Simulation summary

formula; space group; method; result; measured
LiF; P-6m2; r²SCAN; formation energy -3.0 eV per atom; LiF (Fm-3m): formation enthalpy -144.7 kcal/mol (298 K)
VReCl6; P-31m; r2SCANh; "largest atomic moment 2.25 μB; magnetisation 0.00 T; lead of parallel spins over the best other order -146 meV per magnetic atom"; -
NaVO2; C2/m; r²SCAN; density 4.26 g/cm³; -
NaCaP; Pnma; r²SCAN; "density 2.29 g/cm³; energy above competing phases 22 meV/atom; cohesive energy 3.17 eV/atom"; -
PbThOSe2; P4/nmm; r2SCAN+rVV10; magnetic moment 0.0 μB per atom; -
hexagonal CoNiP; -; PBE; "density 7.60 g/cm³; energy above competing phases -42 meV/atom; cohesive energy 5.00 eV/atom; states at Fermi level 0.33 per eV per atom"; -
CaMg2F6; P-31m; r²SCAN; magnetic moment 0.0 μB per atom; -
Ba4CrO5; Cmcm; r2SCAN+U+rVV10; magnetic moment 0.0 μB per atom; -
Gd3AlC; Pm-3m; r²SCAN; volume 24 Å³ per atom; -
Ba2ScReO6; Fm-3m; PBE; magnetic moment 0.0 μB per atom; -
Cu2Mn3Te4; I-42m; r2SCAN+rVV10; volume 26 Å³ per atom; -
CuNiO(PO4); C2/c; r²SCAN; "largest atomic moment 1.61 μB; magnetisation 0.00 T; lead of parallel spins over the best other order -33 meV per magnetic atom"; -
BeMn2S4; Fd-3m; r²SCAN; "largest atomic moment 3.80 μB; magnetisation 0.79 T; size of the spin polarisation at Fermi level 100 %; lead of parallel spins over the best other order 11 meV per magnetic atom"; -
ScMgRuRh; F-43m; PBE; "density 7.12 g/cm³; energy above competing phases 111 meV/atom; cohesive energy 4.98 eV/atom; states at Fermi level 0.66 per eV per atom"; -
Mn9Co8B2; Cmmm; PBE; volume 11 Å³ per atom; -
Ti3Fe4Ge4; Immm; r²SCAN; magnetic moment 0.0 μB per atom; -